{"formula": "In4Se3S", "sg": "No. 160", "xc": "r2SCAN+rVV10 with independent particles and HSE06's gap", "electronic permittivity by independent particles": 7.32, "spread of the onset of absorption between polarisations [eV]": 1.21, "limiting solar efficiency of a film 500 nm thick [%]": 27.7, "absorption coefficient at 589 nm [per μm]": 2.49}
{"formula": "potassium copper arsenide K5CuAs2", "sg": "No. 194", "xc": "r2SCAN+rVV10 with independent particles and HSE06's gap", "electronic permittivity by independent particles": 5.81, "spread of the onset of absorption between polarisations [eV]": 0.04, "absorption coefficient at 589 nm [per μm]": 7.83}
{"formula": "RbGeI3 (rubidium germanium iodide)", "sg": "No. 161", "xc": "r2SCAN+rVV10 with independent particles and r2SCAN+rVV10's gap", "electronic permittivity by independent particles": 7.12, "spread of the onset of absorption between polarisations [eV]": 0.14}
{"formula": "magnesium cadmium selenide MgCd3Se4", "sg": "No. 121", "xc": "r2SCAN with independent particles and rev-vdW-DF2's gap", "electronic permittivity by independent particles": 6.73, "spread of the onset of absorption between polarisations [eV]": 0.01}
{"formula": "KN3", "sg": "C2/m", "case": "gap: HSE06, wavelength: 589, thickness: 500", "xc": "r2SCAN+rVV10 with independent particles and HSE06's gap", "electronic permittivity by independent particles": 3.08, "measured": "KN3 (I4/mcm): electronic permittivity 2.3"}
{"formula": "rubidium mercury tin fluoride Rb2Hg3Sn2F12", "sg": "No. 12", "xc": "r2SCAN+rVV10 with independent particles and HSE06's gap", "electronic permittivity by independent particles": 3.29, "spread of the onset of absorption between polarisations [eV]": 0.90, "limiting solar efficiency of a film 500 nm thick [%]": 2.6, "absorption coefficient at 589 nm [per μm]": 0.00}
{"formula": "zinc aluminum molybdenum oxide Zn4Al4Mo3O16", "sg": "No. 186", "xc": "r2SCAN with independent particles and HSE06's gap", "electronic permittivity by independent particles": 4.91, "Abbe number": 11.7, "spread of the onset of absorption between polarisations [eV]": 0.18, "limiting solar efficiency of a film 500 nm thick [%]": 4.4, "absorption coefficient at 589 nm [per μm]": 0.00}
{"formula": "Li4CdP2", "sg": "Pmm2", "xc": "r2SCAN+rVV10 with independent particles and r2SCAN+rVV10's gap", "electronic permittivity by independent particles": 8.54, "spread of the onset of absorption between polarisations [eV]": 0.20}
{"formula": "sodium copper sulfide NaCuS", "sg": "No. 63", "xc": "r2SCAN+rVV10 with independent particles and HSE06's gap", "electronic permittivity by independent particles": 5.04, "Abbe number": 11.1, "spread of the onset of absorption between polarisations [eV]": 0.20, "limiting solar efficiency of a film 500 nm thick [%]": 1.4, "absorption coefficient at 589 nm [per μm]": 0.00}
{"formula": "K5CuSb2", "sg": "P63/mmc", "xc": "r2SCAN+rVV10 with independent particles and HSE06's gap", "electronic permittivity by independent particles": 6.02, "spread of the onset of absorption between polarisations [eV]": 0.08, "absorption coefficient at 589 nm [per μm]": 6.13}
{"formula": "NbSBr", "sg": "No. 160", "xc": "an independent-particle absorption spectrum (r2SCAN+D4, shifted to HSE06's gap)", "electronic permittivity by independent particles": 10.75, "spread of the onset of absorption between polarisations [eV]": 0.16, "calculated height of the onset of absorption above the band gap [eV]": 0.46}
{"formula": "BaGeN2", "sg": "No. 64", "xc": "r2SCAN with independent particles and HSE06's gap", "electronic permittivity by independent particles": 5.08, "Abbe number": 21.2, "spread of the onset of absorption between polarisations [eV]": 0.28, "absorption coefficient at 589 nm [per μm]": 0.00}
{"formula": "CsSnP", "sg": "P3m1", "case": "gap: HSE06, wavelength: 589, thickness: 500", "xc": "r2SCAN with independent particles and HSE06's gap", "electronic permittivity by independent particles": 8.73}
{"formula": "ScInOCl2", "sg": "No. 63", "xc": "r2SCAN+rVV10 with independent particles and HSE06's gap", "electronic permittivity by independent particles": 4.42, "Abbe number": 14.0, "spread of the onset of absorption between polarisations [eV]": 0.42, "limiting solar efficiency of a film 500 nm thick [%]": 2.2, "absorption coefficient at 589 nm [per μm]": 0.00}
{"formula": "Ba3SnO3Te", "sg": "No. 186", "xc": "r2SCAN with independent particles and HSE06's gap", "electronic permittivity by independent particles": 4.76, "spread of the onset of absorption between polarisations [eV]": 0.03, "limiting solar efficiency of a film 500 nm thick [%]": 6.1, "absorption coefficient at 589 nm [per μm]": 0.00}
{"formula": "rubidium cadmium fluoride Rb2CdF4", "sg": "No. 139", "case": "gap: HSE06, wavelength: 589, thickness: 500", "xc": "r2SCAN+rVV10 with independent particles and HSE06's gap", "electronic permittivity by independent particles": 2.16}
{"formula": "MgGa2S4", "sg": "R-3m", "xc": "r2SCAN+rVV10 with independent particles and HSE06's gap", "electronic permittivity by independent particles": 5.33, "spread of the onset of absorption between polarisations [eV]": 0.08, "limiting solar efficiency of a film 500 nm thick [%]": 7.3, "absorption coefficient at 589 nm [per μm]": 0.00}
{"formula": "rubidium zinc oxide Rb4ZnO3", "sg": "No. 2", "xc": "r2SCAN+rVV10 with independent particles and HSE06's gap", "electronic permittivity by independent particles": 3.08, "Abbe number": 17.4, "spread of the onset of absorption between polarisations [eV]": 0.73, "limiting solar efficiency of a film 500 nm thick [%]": 3.4, "absorption coefficient at 589 nm [per μm]": 0.00}
{"formula": "Rb2Te2", "sg": "Pbam", "case": "gap: HSE06, wavelength: 500, thickness: 500", "xc": "r2SCAN+rVV10 with independent particles and HSE06's gap", "electronic permittivity by independent particles": 5.66}
{"formula": "InBr3", "sg": "C2/m", "case": "gap: G0W0, wavelength: 230, thickness: 500", "xc": "r2SCAN+rVV10 with independent particles and G0W0's gap", "electronic permittivity by independent particles": 3.70}
{"formula": "indium gallium sulfide InGaS2", "sg": "No. 160", "xc": "r2SCAN with independent particles and rev-vdW-DF2's gap", "electronic permittivity by independent particles": 7.86, "spread of the onset of absorption between polarisations [eV]": 1.13}
{"formula": "half-Heusler LiAlSi", "xc": "an independent-particle absorption spectrum (r2SCAN, shifted to HSE06's gap)", "electronic permittivity by independent particles": 12.69, "long-wave birefringence by independent particles": 0.000, "long-wave refractive index by independent particles": 3.56, "spread of the onset of absorption between polarisations [eV]": 0.00, "calculated height of the onset of absorption above the band gap [eV]": 1.81}
{"formula": "sodium yttrium selenide NaYSe2", "sg": "No. 166", "xc": "an independent-particle absorption spectrum (r2SCAN+rVV10, shifted to HSE06's gap)", "electronic permittivity by independent particles": 5.47, "Abbe number": 12.1, "spread of the onset of absorption between polarisations [eV]": 0.00, "calculated height of the onset of absorption above the band gap [eV]": 1.05}
{"formula": "sodium beryllium arsenide Na4BeAs2", "sg": "No. 166", "xc": "an independent-particle absorption spectrum (r2SCAN, shifted to HSE06's gap)", "electronic permittivity by independent particles": 5.53, "spread of the onset of absorption between polarisations [eV]": 0.41, "calculated height of the onset of absorption above the band gap [eV]": 0.83}
{"formula": "cadmium zinc telluride Cd2ZnTe3", "sg": "No. 44", "xc": "r2SCAN+rVV10 with independent particles and r2SCAN+rVV10's gap", "electronic permittivity by independent particles": 7.92, "spread of the onset of absorption between polarisations [eV]": 0.07}
{"formula": "NbOBrCl", "sg": "No. 5", "xc": "r2SCAN+rVV10 with independent particles and HSE06's gap", "electronic permittivity by independent particles": 5.43, "limiting solar efficiency of a film 500 nm thick [%]": 12.7, "absorption coefficient at 589 nm [per μm]": 1.20}
{"formula": "senarmontite (diantimony trioxide)", "xc": "r2SCAN with independent particles and HSE06's gap", "electronic permittivity by independent particles": 4.24, "Abbe number": 21.4, "spread of the onset of absorption between polarisations [eV]": 0.00, "absorption coefficient at 589 nm [per μm]": 0.00}
{"formula": "LiAsSe2", "sg": "Cc", "xc": "r2SCAN+rVV10 with independent particles and r2SCAN+rVV10's gap", "electronic permittivity by independent particles": 12.53, "spread of the onset of absorption between polarisations [eV]": 0.23}
{"formula": "FeOCl-type zirconium nitride iodide", "xc": "r2SCAN with independent particles and rev-vdW-DF2's gap", "electronic permittivity by independent particles": 6.82, "spread of the onset of absorption between polarisations [eV]": 1.46}
{"formula": "sodium lutetium cadmium telluride NaLuCdTe3", "sg": "No. 63", "xc": "r2SCAN+rVV10 with independent particles and r2SCAN+rVV10's gap", "electronic permittivity by independent particles": 7.89, "spread of the onset of absorption between polarisations [eV]": 0.63}
{"formula": "silver indium hafnium bromide AgInHfBr6", "sg": "No. 146", "case": "gap: HSE06, wavelength: 589, thickness: 500", "xc": "r2SCAN with independent particles and HSE06's gap", "electronic permittivity by independent particles": 4.68}
{"formula": "rubidium platinum sulfide RbPt2S3", "sg": "No. 166", "xc": "r2SCAN+rVV10 with independent particles and r2SCAN+rVV10's gap", "electronic permittivity by independent particles": 8.51, "spread of the onset of absorption between polarisations [eV]": 0.12}